Crystal; Case; Method; Remark; Isotropic ²⁷Al hyperfine coupling a [MHz]; Axial ²⁷Al hyperfine coupling b (A∥ = a + 2b) [MHz]
AlN (aluminium nitride); Sc substituting for Al neighboring Ca substituting for Al, charge +1, spin 1, about Cs symmetry, nucleus: Al with 4 N at 1.85 to 1.94 Å, 1.94 Å from the atom with the most spin, mean of 2 alike; DD-PBE0 on HSE06 geometries; the isotropic part lacks core polarization; -10.9; 0.48